At the DFT (r2SCAN) level, a Mo interstitial (Moᵢ) in wurtzite gallium nitride [P6₃mc] (net spin 2 μB at charge +2 and 1 μB at charge +1) (remark: the carrier changes its orbital on the way; from an extrapolated curve; such barriers missed their lab check, and real ones can be far lower) shows a classical capture barrier from the configuration-coordinate curves (hole capture at charge +1) of 1.26 eV. At the r2SCAN+rVV10 level, La-doped m-Hf₀.₅Zr₀.₅O₂ (P21/c), 6.25 cat% La, with 1.56% compensating O vacancies (clamped to the polar phase's (001) plane at -2% biaxial strain, in its own lowest orientation, one quasi-random Hf15Zr15La2O63 cell) (remark: not checked against measurements) shows a mean static permittivity (at fixed strain) of 18.4, a static permittivity normal to the film (at fixed strain, with its long axis along the film's normal and its twofold axis in the film's plane) of 16.3, a mean optical permittivity of 4.77, a lowest principal static permittivity (at fixed strain) of 15.9, a middle principal static permittivity (at fixed strain) of 19.2 and a highest principal static permittivity (at fixed strain) of 20.0. At the ωB97M-V//r2SCAN+rVV10 level, the reaction MoOCl4 → MoOCl3* + Cl* on a-WO₃ with 4.1 OH/nm² (W native oxide model) (1.46 nm² cell) (remark: not checked against measurements; one patch of a glass that a learned potential made) shows a reaction energy (from the separated reactants to the adsorbed products) of -1.20 eV. According to r2SCAN+rVV10, the polar Pca2₁ phase of HfO₂ with 6.25 cat.% Lu and 6.25 cat.% Ta (stress-free, one quasi-random Hf28Lu2Ta2O64 cell, uniform polarization reversal with the polar and spacer layers swapping roles) (remark: another path to the same state is lower) has a volume per cation site (at the transition state) of 35.28 Å³ and a calculated band gap (at the transition state) of 4.63 eV. At the r2SCAN ΔSCF on r2SCAN+rVV10 geometries level, a Hf atom (in C4H13HfN2; bonded to H and 2 N, and to 2 O of the surface) of the adsorbed product of the step O-Hf(NMe2)3* → O-HfH(NMe2)2* + MeN=CH2 (earlier: Hf(NMe2)4 binds at O-H and loses NMe2 as HNMe2) on hydroxylated monoclinic HfO₂ (1̄11) facet with 2.3 terminal OH and 2.3 μ-OH groups per nm² (coverage 0.76 per nm²) (remark: its lab check passed, but had no case like this; the product may have lower forms; less sure for a transition metal in a compound) shows a core-level Hf 4f7/2 binding-energy shift (relative to the substrate's own line) of -0.76 eV, an initial-state part of the Hf 4f7/2 shift (relative to the substrate's own line) of -0.78 eV and a final-state (screening) part of the Hf 4f7/2 shift (relative to the substrate's own line) of 0.02 eV. According to B2GP-PLYP-D3(BJ)//ωB97X-D3(BJ), gaseous Sn(CF3) (name: (trifluoromethyl)tin) (remark: not checked against measurements) has a vertical ionization energy of 7.78 eV, an adiabatic ionization energy of 7.69 eV, a vertical electron affinity of 1.53 eV, an adiabatic electron affinity of 1.64 eV and an anion vertical detachment energy of 1.71 eV. According to RPBE ΔSCF on r2SCAN+rVV10 geometries, a surface Ru atom (bonded to 2 H and 9 Ru, and to Hf of the adsorbate; level with the adsorbate-free surface's top heavy atom; one of 2 alike) beside intact adsorbed Hf(NMe2)4 on Ru(0001) slab with H adatoms in threefold fcc sites at full monolayer coverage (coverage 0.99 per nm²) (remark: its lab check passed, but had no case like this; partly dissociated, with a bond stretched by over 18%; a bond of the surface opens) has a core-level Ru 3d5/2 binding energy (from the Fermi level, calibrated to one measured line) of 279.71 eV and a core-level Ru 3d5/2 binding-energy shift (relative to the substrate's own line) of -0.29 eV. According to RPA@PBEsol//r2SCAN+rVV10, the reaction O(surface) + 2 HCl(g) → 2 Cl(surface) + H2O(g) on SiO₂(0001) (α-quartz, initially bare, Si-O-Si terminated) after O → 2 Cl substitution at 0.7 sites/nm² (1.44 nm² cell) (remark: not checked against measurements) has a mean reaction energy (from zero up to this coverage) of 0.44 eV. At the r2SCAN+rVV10 level, a free-standing (001) film of 2 cation layers cut from tetragonal (P42/nmc) Hf0.5Zr0.5O2 (indexed on a 3.6 × 3.6 × 5.2 Å cell, Hf and Zr in alternate planes, with 2 H2O taken up on each face per 26 Å² cell) (remark: this method missed its lab check; the film left that phase as it relaxed, and what it became depends on the search; the bare film was held to its symmetry) shows an energy change from the bare film (per H2O taken up, negative if favorable) of -1.411 eV. According to DFT-LDA, tetragonal P42/nmc ZrO₂ with Si substituting 9.38% of the cations (stress-free, one quasi-random Zr29Si3O64 cell) (remark: not checked against measurements; the cell is held, and may deform if free) has a mean optical permittivity of 5.39. According to HSE06 on r2SCAN geometries, an O atom (bonded to 1 In, 1 Ga and 1 Zn; to 2 In, 1 Ga and 1 Zn without the defect; 2.75 Å from the defect) at an O vacancy (charge +2; the missing O was bonded to 2 In and 1 Ga; nearest metals In at 2.1 Å, In at 2.5 Å, Ga at 2.6 Å, Ga at 3.2 Å and Zn at 3.6 Å) in low-density a-InGaZnO₄ (ρ = 5.53 g/cm³) (remark: such values missed their lab check; a learned potential made the glass; includes a lasting rearrangement of the glass) has a quadrupole coupling C_Q of ¹⁷O of 4.97 MHz. According to ωB97M-V/SMD//B3LYP-D4, the aqueous cleavage of the Ge-H bond of GeH2(SiH3)-H (a cluster model of SiGe) by OH⁻ (3 further explicit waters, etchant at 1 mol/L, an alternative to the lowest path found, direct path with no adduct) (remark: this method missed its lab check; ωB97M-V's barriers for Ge and SiGe are far above those from measured etch rates) has a Gibbs energy barrier at 25 °C (largest rise from the reactants or any minimum reached first) of 132.8 kJ/mol. At the PBE0-D3(BJ)//ωB97X-D3(BJ) level, the gas-phase dissociation Zn(SMe)2 → Zn(SMe) + SMe (remark: not checked against measurements) shows a bond dissociation energy at 0 K of 3.20 eV. According to PBEsol ΔSCF on r2SCAN+rVV10 geometries, a surface Cl atom (bonded to Si; 1.1 Å below the adsorbate-free surface's top heavy atom) beside intact adsorbed imidazole on Si(100)-(2×1):Cl with Cl–Si–Si–Cl dimers (coverage 0.85 per nm²) (remark: a bond of the surface opens) has a core-level Cl 2p3/2 binding energy (from the vacuum level of the adsorbate-free surface, calibrated to one measured line) of 202.83 eV. According to r2SCAN+rVV10, t-phase HfO₂ (P42/nmc) with 3.12% Mg (cation-site basis) and 1.56% compensating O vacancies (O-site basis) (clamped to the polar phase's (001) plane at +1% biaxial strain, in its own lowest orientation, one quasi-random Hf31MgO63 cell) (remark: this method missed its lab check; the tetragonal cell is distorted, and is tetragonal only on average) has a mean static permittivity (at fixed strain) of 28.1, a static permittivity normal to the film (at fixed strain, with its fourfold axis in the film's plane) of 30.8, a lowest principal static permittivity (at fixed strain) of 19.7, a middle principal static permittivity (at fixed strain) of 28.6 and a highest principal static permittivity (at fixed strain) of 36.0. According to rev-vdW-DF2, AlClI₃ on the mixed aluminum/cobalt-terminated CoAl (110) surface (remark: this method missed its lab check; some starts fell apart, so it may be short-lived) has a formation energy (against Al(s), HCl(g), HI(g) and H2(g)) of -6.77 eV. According to harmonic transition-state theory on RPBE//rev-vdW-DF2, the reaction NbH3(Cp)* → NbH2(Cp)* + H* on Si-terminated NbSi2(10-12) (remark: the surface itself rearranges) has a log10 of the forward rate constant in s⁻¹ (200 °C) of 10.5, a log10 of the forward rate constant in s⁻¹ (300 °C) of 11.0, a log10 of the forward rate constant in s⁻¹ (400 °C) of 11.4 and a log10 of the backward rate constant in s⁻¹ (300 °C, per site at unit coverages) of 5.6. According to r2SCAN+rVV10, the reaction Mo(cht)(CO)3 → Mo(cht)(CO)2* + CO* (Mo(cht)(CO)3 = tricarbonyl(cycloheptatriene)molybdenum) at a full inhibitor layer of acetic acid (bound by AcOH → C2H3O2* + ½ H2; 7.4 per nm²), less one molecule per cell, on clean (110) facet of W (1.48 nm² cell) (remark: not checked against measurements; a lower path may exist; an unconfirmed saddle) has a transition-state energy (relative to the separated reactants) of 1.36 eV, an activation barrier (from the adsorbed state) of 1.90 eV and a shift of the transition-state energy by the inhibitor (inhibited less uninhibited surface, each at its best site) of 7.43 eV. According to transition-state theory on HSE06-D3(BJ)//r2SCAN+rVV10, MoO2Cl2 adsorbed on a full inhibitor layer of butylamine (bound by BuNH2 → C4H11N*; 1.7 per nm²), less one molecule per cell, on amorphous Si₃N₄, surface groups: 4.3 NH₂/nm² + 4.3 NH/nm² (1.16 nm² cell, gas at 10 Pa) (remark: not checked against measurements; one patch of a glass that a learned potential made; the slab has a lower form; with estimated vibrations) has a log10 of the equilibrium fractional coverage by the intact molecule, ignoring reactions (400 °C) of -0.4. According to r2SCAN+rVV10, a single Na adatom on free-standing monolayer h-BN with one B monovacancy under 4% biaxial tensile strain (remark: not checked against measurements; leaving the opening costs more) has a barrier to pass through the sheet from where it lands of 2.28 eV. At the HISS level, a stack of SiO2 on Si(001) (interface 1) (remark: one small model of the interface; the same calculation in HSE06 missed its lab check) shows a valence band offset (VBM of Si less that of amorphous SiO2) of 4.09 eV and a conduction band offset (CBM of amorphous SiO2 less that of Si) of 3.04 eV. At the r2SCAN+rVV10//rev-vdW-DF2 level, an adlayer of atomic Ni on Ni/Si-terminated NiSi(111) (1.16 nm² cell) (remark: not checked against measurements; the surface itself rearranges; lies above a mixture of thinner and denser layers in rev-vdW-DF2; may be far too high, as forms that rebuild the surface were set aside) shows a mean formation energy per adsorbate (13.0 per nm², against Ni(s)) of -0.02 eV. At the ωB97M-V//ωB97X-D3(BJ) level, the gas-phase dissociation Ir(acac)(chd)⁻ → Ir(chd) + acac⁻ (acac: acetylacetonato, chd: 1,3-cyclohexadiene) (remark: not checked against measurements) shows a dissociation energy at 0 K of 2.60 eV. According to RPBE//rev-vdW-DF2, the decomposition SiFI₃* → SiFI₂* + I* over Ni-terminated δ-Ni₂Si(100), indexed with b < a < c has an activation barrier from the adsorbed reactant of 0.17 eV and an energy of the transition state relative to the gas-phase reactant of -0.30 eV. At the rev-vdW-DF2 level, CHNH(a) → CH(a) + NH(a) on the Si-terminated (111) surface of TiSi₂ with the C54 structure (remark: the surface itself rearranges) shows a C-N distance in the transition state (breaking bond) of 1.94 Å, a magnitude of the transition state's imaginary frequency (rigid slab) of 378 cm-1, a net Bader charge on the adsorbate in the transition state of -2.24 e and a zero-point correction to the forward barrier of -0.10 eV. At the hybrid DFT (HSE06) level, a Si vacancy near the interface of pseudomorphic Si0.75Ge0.25 on Si(001) (7.6 Å into the Si0.75Ge0.25 from interface 1, at a site bonded to 1 Ge + 3 Si) (remark: one site in one model; this method missed its lab check) shows a transition level above valence band of Si (-1/-2) of 1.01 eV and a transition level below conduction band of Si (-1/-2) of 0.12 eV. According to DFT (r2SCAN), CsCl-type IrAl(110) under a thin melt-quenched SiO2 layer deposited with about 4 extra O atoms per nm² (layer of 41 atoms per nm², mean of 2 samples, 101 Å² surface cell) (remark: not checked against measurements; a learned potential made the layer; a wider cell would probably scatter more) has a fraction of reflected electrons that keep their in-plane wavevector of 0.76 and a fraction of electrons reflected into another band of 0.14. According to rev-vdW-DF2, the Al-terminated Al₃Ta(110) surface with one Al atom at 4.0 Å depth replaced by Si has a height of Si above the clean surface's top atoms of -3.99 Å, a displacement of Si from the lattice site of 0.02 Å, a distance from Si to the nearest Ta of 2.61 Å, a distance from Si to the nearest Al of 2.88 Å, a Bader charge of Si of -0.96 e and a largest displacement of a host atom of 0.12 Å. At the ωB97M-V//ωB97X-D3(BJ) level, the gas-phase dissociation TaCl5(C2H4)⁺ (rearranged) → TaCl5 + C2H4⁺ (remark: not checked against measurements) shows a dissociation energy at 0 K of 1.20 eV. According to a collision-limit estimate on ωB97M-V//PBE0-D3(BJ) with Lindemann falloff, the gas-phase reaction CHCCHCHCCH → CHCCHCCCH + H (remark: not checked against measurements) has a log10 of an upper bound on the rate constant in s⁻¹ (300 °C, in 100 Pa of N2) of -21.3. According to r2SCAN+rVV10, Cu_4/m-ZrO₂(1̄11) (clean surface) (unreacted with the surface) (remark: this method missed its lab check) has an energy of the heaped or upright form less the flat-lying form of 0.59 eV. According to ωB97M-V/C-PCM//B3LYP-D4, the breaking of the Si-N bond by H₂F₃⁻(aq) in SiN_x modeled as the cluster Si(NH₂)₂(OH)-NHSiH₃ (3 further explicit waters, etchant at 1 mol/L, an alternative to the lowest path found, associative path) (remark: this method missed its lab check; ωB97M-V's Si-N barriers are far below those from measured etch rates) has a Gibbs energy barrier at 25 °C (largest rise from the reactants or any minimum reached first) of 57.2 kJ/mol.